formula & system & method & remark & result \\
\hline
Si-rich antiphase boundary on (0 0 1) with displacement vector 1/3[0 0 -1] in C11b WSi2 & - & DFT-r2SCAN & - & largest interstitial void radius (void center to nearest nucleus) 1.74 Å \\
Σ9 (221)[1-10] symmetric tilt grain boundary in diamond-cubic Si & - & DFT-r2SCAN & - & largest interstitial void radius, measured to the nearest nucleus 2.63 Å \\
Σ37 (743)[-111] symmetric tilt grain boundary in bcc W & - & DFT-r2SCAN & may depend on the cell's size & largest interstitial void radius, measured to the nearest nucleus 2.07 Å \\
the Sc-rich antiphase boundary on (1 0 0) with displacement vector 1/2[1 -1 1] in CsCl-type ScAl & - & DFT-r2SCAN & without spin, though a magnetic state lies lower & largest interstitial void radius (void center to nearest nucleus) 2.03 Å \\
Σ59 (553)[1-10] symmetric tilt grain boundary in fluorite CoSi2 & - & DFT-r2SCAN & may include another fault beside the boundary; a lower structure may exist; may depend on the cell's size & largest interstitial void radius, measured to the nearest nucleus 2.47 Å \\
the Mo-rich antiphase boundary on (0 0 1) with displacement vector 1/3[0 0 -1] in C11b MoSi2 & - & DFT-r2SCAN & - & largest interstitial void radius (void center to nearest nucleus) 1.81 Å \\
(50$\bar{5}$4) twin boundary in TaN with the WC structure & - & DFT-r2SCAN & a lower structure may exist & largest interstitial void radius, measured to the nearest nucleus 2.12 Å \\
Σ = 33 (441) symmetric tilt boundary about the [1$\bar{1}$0] axis in fcc Rh & - & DFT-r2SCAN & a lower structure may exist; may depend on the cell's size & largest interstitial void radius, measured to the nearest nucleus 2.16 Å \\
Σ13 (510)[001] symmetric tilt grain boundary in diamond-cubic C & - & DFT-r2SCAN & a lower structure may exist & largest interstitial void radius, measured to the nearest nucleus 1.77 Å \\
Σ75 (7-51)[11-2] symmetric tilt grain boundary in fcc Ag & - & DFT-r2SCAN & a lower structure may exist & largest interstitial void radius, measured to the nearest nucleus 2.04 Å \\
[1$\bar{2}$10](30$\bar{3}$2) STGB of hcp Ru & - & DFT-r2SCAN & - & largest interstitial void radius, measured to the nearest nucleus 2.12 Å \\
the (11-26)[1-100] symmetric tilt grain boundary in hcp Re & - & DFT-r2SCAN & - & largest interstitial void radius, measured to the nearest nucleus 2.06 Å \\
the asymmetric 74° grain boundary (-2 -8 5)/(6 -2 9) in L10 TiAl & - & DFT-r2SCAN & a lower structure may exist; without spin, though a magnetic state lies lower & largest interstitial void radius (void center to nearest nucleus) 2.26 Å \\
the asymmetric 48.9° grain boundary (1 -4 0)/(-10 -2 7) (Σ51) in fcc Ir & - & DFT-r2SCAN & - & largest interstitial void radius (void center to nearest nucleus) 2.29 Å \\
Σ21 (111) twist grain boundary in diamond-cubic Ge & - & DFT-r2SCAN & - & largest interstitial void radius, measured to the nearest nucleus 2.79 Å \\
asymmetric 43.1° grain boundary (3 -15 5)/(13 -9 3) (Σ37) in CsCl-type RuAl & - & DFT-r2SCAN & - & largest interstitial void radius (void center to nearest nucleus) 2.20 Å \\
the Σ41 (540)[001] symmetric tilt grain boundary in rock-salt TiN & - & DFT-r2SCAN & a lower structure may exist & largest interstitial void radius, measured to the nearest nucleus 2.14 Å \\
Σ25(534)[11$\bar{2}$] symmetric tilt GB in bcc Nb & - & DFT-r2SCAN & may depend on the cell's size & largest interstitial void radius, measured to the nearest nucleus 2.07 Å \\
the Σ13 (001) twist grain boundary in fcc Cu & - & DFT-r2SCAN & - & largest interstitial void radius, measured to the nearest nucleus 1.90 Å \\
(42$\bar{6}$1) twin boundary in MoP with the WC structure & - & DFT-r2SCAN & - & largest interstitial void radius, measured to the nearest nucleus 2.30 Å \\
the Σ99 (771)[1-10] symmetric tilt grain boundary in fcc Au & - & DFT-r2SCAN & a lower structure may exist; may depend on the cell's size & largest interstitial void radius, measured to the nearest nucleus 2.26 Å \\
asymmetric 48.9° grain boundary (1 -4 0)/(-10 -2 7) (Σ51) in L12 Al3Lu & - & DFT-r2SCAN & - & largest interstitial void radius (void center to nearest nucleus) 2.40 Å \\
[1$\bar{1}$00](22$\bar{4}$5) STGB of hcp Hf & - & DFT-r2SCAN & may depend on the cell's size; the boundary is a wide layer & largest interstitial void radius, measured to the nearest nucleus 2.25 Å \\
asymmetric 67° grain boundary (0 1 -3)/(-3 -2 3) in D023 Al3Zr & - & DFT-r2SCAN & - & largest interstitial void radius (void center to nearest nucleus) 2.35 Å \\
Σ59 (7-13)[11-2] symmetric tilt grain boundary in rock-salt ZrN & - & DFT-r2SCAN & - & largest interstitial void radius, measured to the nearest nucleus 2.33 Å \\
[1$\bar{1}$0] symmetric tilt Σ33(118) GB in body-centred cubic Mo & - & DFT-r2SCAN & - & largest interstitial void radius, measured to the nearest nucleus 2.03 Å \\
103° asymmetrical (1 3 $\bar{3}$)//(2 0 $\bar{3}$) grain boundary in TiSi$_{2}$ (C54) & a-axis shortest, c-axis longest & DFT-r2SCAN & - & largest interstitial void radius (void center to nearest nucleus) 2.11 Å \\
RhSi grain boundary (MnP structure type, asymmetric, 78°, planes (1 $\bar{3}$ $\bar{1}$)/($\bar{4}$ 2 $\bar{1}$)) & - & DFT-r2SCAN & a lower structure may exist & largest interstitial void radius (void center to nearest nucleus) 2.39 Å \\
Σ7 (41-50) twin boundary in WC-type WC & - & DFT-r2SCAN & - & largest interstitial void radius, measured to the nearest nucleus 2.22 Å \\
Σ57 (445)[1-10] symmetric tilt grain boundary in fcc Al & - & DFT-r2SCAN & - & largest interstitial void radius, measured to the nearest nucleus 2.29 Å \\
(102) twin boundary in m-ZrO$_{2}$ & - & DFT-r2SCAN & - & largest interstitial void radius, measured to the nearest nucleus 2.12 Å \\
BCC Fe asymmetric tilt GB (Σ3, GB planes (552)/(112), tilt axis [1$\bar{1}$0]) & - & DFT-r2SCAN & r2SCAN probably overstates its magnetism & largest interstitial void radius, measured to the nearest nucleus 1.84 Å \\